{"compound": "Cd2AsI", "space_group": "Pmn21, orthorhombic", "method": "r²SCAN+rVV10", "theoretical Kane parameter E_p for the transition across the lowest direct bandgap [eV]": 2.06}
{"compound": "Cu2CdSiSeS3", "space_group": "Cm", "method": "DFT (r2SCAN)", "theoretical Kane parameter E_p for the transition across the lowest direct bandgap [eV]": 2.03}
{"compound": "RbTeO3", "space_group": "I4mm, tetragonal", "system": "gap: HSE06, wavelength: 589, thickness: 500", "method": "DFT (r2SCAN)", "theoretical Kane parameter E_p for the transition across the lowest direct bandgap [eV]": 2.31}
{"compound": "V2TiO4", "space_group": "Pnma, orthorhombic", "method": "r²SCAN+U", "theoretical Kane parameter E_p for the transition across the lowest direct bandgap [eV]": 0.00, "theoretical energy of the absorption threshold above the fundamental gap [eV]": 0.22, "Δn at 589 nm": 0.608, "index of refraction at 589 nm": 2.99}
{"compound": "Ga4Zn9Te11", "space_group": "Pmm2, orthorhombic", "method": "r²SCAN+rVV10", "theoretical Kane parameter E_p for the transition across the lowest direct bandgap [eV]": 1.10}
{"compound": "ZrHfCl8", "space_group": "C2, monoclinic", "system": "gap: HSE06, wavelength: 589, thickness: 500", "method": "r²SCAN+rVV10", "theoretical Kane parameter E_p for the transition across the lowest direct bandgap [eV]": 0.14}
{"compound": "Ga8In4Zn2Li6Se12S5", "space_group": "P3m1, trigonal", "method": "DFT (r2SCAN)", "theoretical Kane parameter E_p for the transition across the lowest direct bandgap [eV]": 1.89}
{"compound": "LiCa5Mg9P9S", "space_group": "P3m1", "system": "gap: G0W0, wavelength: 589, thickness: 500", "method": "DFT (r2SCAN)", "theoretical Kane parameter E_p for the transition across the lowest direct bandgap [eV]": 0.00}
{"compound": "Dy6H8S5", "space_group": "R-3m, rhombohedral", "method": "r²SCAN+rVV10", "remark": "4f levels left out", "theoretical Kane parameter E_p for the transition across the lowest direct bandgap [eV]": 0.00}
{"compound": "LaSb3Te7Se2", "space_group": "R3m, rhombohedral", "method": "DFT (r2SCAN)", "theoretical Kane parameter E_p for the transition across the lowest direct bandgap [eV]": 0.43}
{"compound": "BN", "space_group": "F-43m", "method": "DFT (r2SCAN)", "theoretical Kane parameter E_p for the transition across the lowest direct bandgap [eV]": 17.09}
{"compound": "TcLaNa2O6", "space_group": "P21, monoclinic", "method": "DFT (r2SCAN)", "theoretical Kane parameter E_p for the transition across the lowest direct bandgap [eV]": 0.01}
{"compound": "KB3S5", "space_group": "P1, triclinic", "system": "gap: G0W0, wavelength: 589, thickness: 500", "method": "r²SCAN+rVV10", "theoretical Kane parameter E_p for the transition across the lowest direct bandgap [eV]": 0.96}
{"compound": "Si3F10", "space_group": "C2, monoclinic", "method": "DFT (r2SCAN)", "theoretical Kane parameter E_p for the transition across the lowest direct bandgap [eV]": 2.98}
{"compound": "La2Pb4O7", "space_group": "P-1, triclinic", "method": "DFT (r2SCAN)", "theoretical Kane parameter E_p for the transition across the lowest direct bandgap [eV]": 0.68}
{"compound": "beta-MgMoO4", "space_group": "C2/m", "method": "DFT (r2SCAN)", "theoretical Kane parameter E_p for the transition across the lowest direct bandgap [eV]": 0.00}